First-principles data

Crystal & Symmetry & Theory & Remark & Formation energy [eV per atom] \\
\hline
hexagonal Cs5AgS3 & No. 189 & GGA-PBE & - & -0.83 \\
Sn4Se3S5 & Cm & GGA-PBE & doubtful: it includes the strain energy of another functional's geometry & -0.29 \\